SCAN gives tetragonal silver copper aluminum sulfide (AgCuAl2S4) (space group I-42m, no. 121) (+1.5% biaxial strain in the (001) plane) an effective mass of electrons of 0.24 m_0.
rev-vdW-DF2 gives YHgSTe (space group R-3m) an atomic volume of 27.9 Å3/atom.
DFT-HSE06 gives TaCo4Al5 (space group P4/mmm) (-0.5% biaxial strain in the (001) plane) an atomic volume of 12.1 Å3/atom.
PET-OMAD-S (machine-learned potential) predicts that hexagonal barium gold silicide (BaAu2Si) (space group P6_3/mmc, no. 194) has a lowest ω_opt(Γ) (< 0 if imaginary) of 32.53 cm-1.
rMGGAC predicts that cubic CaSiO3 perovskite (space group Pm-3m) has a mh* (harmonic average over directions) of 0.885 m_0.
DFT-HSE06 predicts that Pb3Hg3SeTe5 (space group Cm) has a theoretical VBM–CBM gap of 1.02 eV.
DFT-r2SCAN gives orthorhombic intermetallic Nb5In3 (space group Cmmm, no. 65) an atomic volume of 19.1 Å3/atom.
DFT-r2SCAN gives KTaSe2 (space group P63/mmc) a mass per unit volume of 6.936 g cm⁻³, a mean nearest-neighbour (NN) spacing of 2.773 angstrom, a cell parameter a of 3.584 angstrom, a lattice constant c of 16.27 angstrom and a mean distance between the tantalum site and the 6 closest atoms of 2.629 angstrom.